Computed values

La2Pt4Zn3Ag [C222] / DFT (PBEsol) / energy of formation -0.7 eV per atom
monoclinic ZnMg3Ge2O8 [Cm] / DFT-LDA / mean electron mass 0.30 electron masses
rhombohedral calcium bismuth tin oxide CaBi2SnO6 [R3], under uniaxial strain of +0.5% in the [11-20] direction / DFT (PBEsol) / static permittivity 36
Fe5Ir [C2/m] / optB86b-vdW / net moment 2.2 μB per atom
rhombohedral niobium sulfide NbS2 [R-3m] / r2SCAN+rVV10 / theoretical band gap 0.0 eV [observed: NbS2 (phase not stated): band gap 0 eV (a metal, no gap)]
monoclinic Nb5VMo2 intermetallic [C2], under uniaxial strain of -3% in the [100] direction / r2SCAN meta-GGA / volume 17 Å³ per atom
ZrPt2S6 [C2/m] / DFT-LDA (remark: doubtful: it includes the strain energy of another functional's geometry) / energy of formation -0.9 eV per atom
cubic RhCu2 intermetallic [Fd-3m] / HSE06 hybrid DFT / volume 13 Å³ per atom
CsRbCdSnCl6 [R3] / DFT-LDA / theoretical band gap 1.8 eV
trigonal tin mercury lead sulfide Sn3Hg2PbS6 [P-31m] / PET-MAD-S 1.6 (machine-learned potential) (remark: doubtful: the cell and its end members may not have kept one structure) / energy of mixing from SnHgS2 and SnPbS2 in the P-3m1 structure 93.14 meV/atom
tetragonal CuPt2Zn intermetallic [I-4m2] / DFT (PBEsol) / elastic constant C13 189.2 GPa / elastic constant C33 264.9 GPa / elastic constant C44 58.61 GPa / Drude plasma energy (mean over directions) 5.295 eV / Drude plasma energy (in the basal plane) 5.141 eV / Drude plasma energy (along c) 5.591 eV
tetragonal In2CuPSe2 [I-4m2] / PET-OMat-S (machine-learned potential) / lowest optical phonon at the zone centre (negative if imaginary) 49.81 cm⁻¹ / mean lattice thermal conductivity at 300 K 8.617 W/(m K) / lattice thermal conductivity across the c axis at 300 K 9.442 W/(m K) / mean lattice thermal conductivity at 300 K with a single isotope of each element 8.669 W/(m K)
monoclinic IrCuAl4 intermetallic [C2/m] / optB88-vdW / volume 15 Å³ per atom
hexagonal Pd2La2SiAs [P-6m2], under an applied pressure of 2 GPa / r2SCAN meta-GGA / lattice constant a 4.305 Å / lattice constant c 8.268 Å / density 7.430 g/cm³ / mean distance to the nearest neighbour 2.734 Å / mean distance from the Si site to its 3 nearest neighbours 2.485 Å
rhombohedral titanium carbide Ti3C2 [R-3c] / r2SCAN+SOC / density of states within about 0.2 eV of the Fermi level 0.612 states/eV per atom
Mg5STe4 [I-4m2] / r2SCAN+D3(BJ) / lowest optical phonon at the zone centre (negative if imaginary) 41.59 cm⁻¹ / mean electronic relative permittivity 4.840 / long-wavelength refractive index (mean over directions) 2.200 / birefringence (extraordinary less ordinary index) 0.014